[r²SCAN+rVV10] amorphous phase of Ga2O3, reaction Ga-O + NH3 → Ga-NH2 + H-O of one molecule with one Ga-O bond, in the product state for one representative 2.01 Å Ga–O bond, attacked Ga initially coordinated by 6 O, leaving O by 3 Ga at 112° and 136° to that bond (remark: a learned potential made the glass; other bonds change too): partial charge of the attacked gallium from Bader analysis = 1.92 e, Bader charge on the leaving O atom = -1.35 e, net atomic charge of the molecule's N from Bader analysis = -1.36 e, Bader charge of the transferred hydrogen = 0.67 e
[r²SCAN+rVV10] amorphous phase of InGaZnO4, reaction Ga-O + CH3OH → Ga-OCH3 + H-O of one molecule with one Ga-O bond, at one 1.85 Å bond picked as typical, with the attacked Ga bonded to 4 O, and the leaving O to 1 Ga, 1 Zn and 1 In at angles of 112° and 119° to the bond, in the product (remark: a learned potential made the glass; other bonds change too; the molecule falls apart with no barrier; the attacked bond doesn't fully break): partial charge of the attacked gallium from Bader analysis = 1.93 e, Bader charge on the leaving O atom = -1.28 e, net atomic charge of the molecule's O from Bader analysis = -1.24 e, Bader charge of the transferred hydrogen = 0.61 e